- NH3 adlayer on the Si-terminated NbSi2(10-12) surface, slab cell with a surface area of 1.53 nm²: RPBE//rev-vdW-DF2 (remark: not checked against measurements; the surface itself rearranges) coverage-averaged adsorption energy at 2.6/nm², per adsorbate, negative when stable -0.26 eV, coverage-averaged adsorption energy at 3.9/nm², per adsorbate, negative when stable -0.12 eV
- dissociative ionization of gaseous ZrI by electron impact to give Zr + I⁺ + 2 e⁻: ωB97M-V//ωB97X-D3(BJ) (remark: not checked against measurements; includes a large, rough spin-orbit shift; a ground state's spin is unsure; an atom's spin-orbit lowering may be too small) 0 K thermochemical limit for the reaction 13.44 eV
- amorphous-phase InGaZnO4, O atom (bonded to 2 In and 2 Zn at 1.93 to 2.25 Å), non-defective cell, melt-quench realization 7: HSE06 on r2SCAN geometries (remark: such values missed their lab check; a learned potential made the glass) C_Q(¹⁷O) 1.88 MHz
- zinc-blende GeSi (space group F-43m), Fe on Ge's site, ordered model, charge -1, 1 unpaired electron, no free-carrier scattering, 1e20 defects/cm³: r2SCAN + T-matrix and Boltzmann transport (remark: this method missed its lab check on dopants that give free carriers; leaves out scattering by the defect's spin or reorientation; rough, as its electronic state depends on the k-points; the real, disordered material conducts heat much less well) mean defect scattering rate of 0.5 THz phonons 1.1 ns⁻¹, mean defect scattering rate of 1 THz phonons 77 ns⁻¹, mean defect scattering rate of 1.5 THz phonons 290 ns⁻¹, mean defect scattering rate of 2 THz phonons 66 ns⁻¹, mean defect scattering rate of 3 THz phonons 56 ns⁻¹, mean defect scattering rate of 4 THz phonons 59 ns⁻¹
- Rh-substituting Al at the [001] symmetric tilt Σ5 (310) grain boundary in CsCl-type RhAl, 1 antisite/0.84 nm²: RPBE (remark: not checked against measurements) segregation energy at the free surface minus that at the interface per antisite atom (both negative if bound), for the most stable site on either fracture surface -1.56 eV
- free-standing monolayer 1H-MoS2 at 2% biaxial tension with two S vacancies, one in each face and as close as possible, plus one adsorbed Na atom: r2SCAN+rVV10 (remark: this method missed its lab check) E_sheet + E_free atom − E_sheet+atom at the most stable site 2.59 eV, transition-state energy for penetration relative to the free atom 2.21 eV, most favourable site energy per Na atom relative to bulk Na -1.46 eV, ΔETS for passing through the sheet (ref. bulk Na) 3.35 eV, ΔE_min (ref. adatom on pristine sheet) -0.77 eV, relative energy of the pass-through transition state (zero: adatom on pristine sheet) 4.04 eV
- clean W(110), reaction HfCp2Me2 → C12H15Hf* + H* (by C-H scission; HfCp2Me2 = bis(cyclopentadienyl)dimethylhafnium), in-plane cell area 1.13 nm²: optB88-vdW//r2SCAN+rVV10 (remark: r2SCAN+rVV10 missed its lab check on barriers; a higher saddle may lie on the way; a lower path may exist; the adsorbed molecule has a nearly broken bond) activation barrier from the adsorbed state 2.30 eV
- gaseous SbH(SMe), name: hydrido(methanethiolato)antimony: ωB97M-V//ωB97X-D3(BJ) (remark: not checked against measurements) adiabatic ionisation potential (AIP) 7.45 eV